Compound & Space group & System & Method & Remark & Result \\
\hline
H-terminated GaN(0001) apart from the reaction site & - & reaction N2H4(g) + C2H5* → N2H3* + C2H6(g) (exchange with a surface group; the molecule's H atom bonds to the surface group's C atom, and the rest of the molecule stays on the surface) at a surface Ga atom, H on three top atoms in four, a neighbouring Ga bears H, 1.05 nm² cell & HSE06-D3(BJ)//r2SCAN+rVV10 & not checked against measurements; the barrier may be largely the molecule's release from another site & transition-state energy relative to the adsorbed state 1.58 eV; apparent barrier referenced to separated reactants -0.37 eV; reverse barrier from the adsorbed products 0.30 eV \\
aqueous-phase reaction of Al(OH)2(NHAlCl2(H2O))(H2O) with HF to give Al(OH)2(NH2)(H2O) and AlFCl2(H2O) & - & undissociated molecules at 1 mol/L in pure water, no explicit solvent & DLPNO-CCSD(T)/CBS//B3LYP-D4 plus ωB97M-V/SMD solvation & checked against only a few measurements; the continuum hydrates HF too weakly & reaction free energy at 25 °C -82.7 kJ/mol \\
adsorbed atomic I on (111)-oriented iridium precovered with 1.9 × 10¹⁴ EtCp ligands/cm² & - & 1.61 nm² cell & r2SCAN+rVV10//rev-vdW-DF2 & the same calculation in rev-vdW-DF2 missed its lab check on clean surfaces; the clean surface's cell may differ in width & change in adsorbate binding energy from the clean surface (positive = weakened, negative = strengthened) 0.27 eV \\
β-CSi & - & Rh_Si defect, 3C polytype, charge -1, spin 1, about Cs symmetry, nucleus: C with 3 Si at 1.84 to 1.87 Å and 1 Rh at 2.02 Å, 2.02 Å from the atom with the most spin, mean of 2 alike & hybrid DFT (HSE06) & the ground state is unsure & ¹³C isotropic hyperfine parameter a_iso 2.44 MHz; axial component b of the carbon-13 hyperfine tensor (A∥ = a + 2b) 4.58 MHz; atomic spin population (Voronoi partitioning) 0.119 electrons; s contribution to the site's PAW-sphere spin magnetisation 0.002 electrons; p contribution to the site's PAW-sphere spin magnetisation 0.049 electrons \\
hydroxylated bixbyite In2O3(111), with 3.4 bridging OH per nm² & - & reaction O-InMe2* + OH → O-InMe(OH)* + Me (ligand's substitution by a radical; following O-H* + InMe3 → O-InMe2* + CH4; the grafted In is bonded to one O and one OH of the surface), 1.78 nm² cell & HSE06-D3(BJ)//r2SCAN+rVV10 & not checked against measurements; a barrierless path may exist; a lower path may exist; other bonds change too & overall energy barrier including desorption (largest rise from any state to a later one) 0.19 eV \\
solid Dy(C17H29)2(BH4) (C17H29 has SMILES CC(C)(C)c1cc(C(C)(C)C)[c-](C(C)(C)C)c1) & - & molecular crystal, space group C2/c, 2 formula units per primitive cell & r2SCAN+rVV10//rev-vdW-DF2 & the same calculation in rev-vdW-DF2 missed its lab check on differences between like compounds & energy of sublimation in the static-lattice approximation 165.5 kJ/mol; sublimation enthalpy at 298 K, estimated as the static lattice energy magnitude minus 2RT 160.6 kJ/mol \\
amorphous In-Zn oxide (In:Zn = 2:1) & - & O atom (neighbours In at 2.04 Å (which has 6 O), In at 2.08 Å (5 O), In at 2.23 Å (3 O); 2.43 Å from the defect) at an O vacancy with one H 2.8 Å away (charge -1; as H on metal; the missing O was bonded to 3 In; the metals nearest to the vacant site are In at 1.4 Å, Zn at 2.0 Å, Zn at 2.4 Å, In at 2.5 Å and Zn at 3.2 Å) & DFT (r2SCAN) & such values missed their lab check; a learned potential made the glass; the structure isn't a minimum in HSE06; it may ionize in a larger cell; metals trap two of the electrons, and in HSE06 such forms are almost never as stable as charge +1 & NQCC C_Q for ¹⁷O 3.91 MHz; asymmetry parameter η of the electric field gradient tensor 0.15 \\
Mo2N & I41/amd & interstitial Pd & PBEsol on r2SCAN geometries & not checked against measurements; the host's order may not be its lowest; the perfect host can distort, which makes this less sure; a lower, disordered structure isn't counted & Pd defect formation energy (reference: elemental bulk Pd) 4.21 eV \\